Calculated properties

compound & space group & theory & net spin moment [μ_B/atom] \\
\hline
tetragonal SrCrO₃ & P4/mmm & r²SCAN & 0.00 \\
Cs2PdI4Br2 & I4/mmm & r²SCAN+rVV10 & 0.00 \\
Ca2Fe3O8 & C2 & r²SCAN & 0.00 \\
cubic LiReO₄ & F4̄3m & r²SCAN+U & 0.00 \\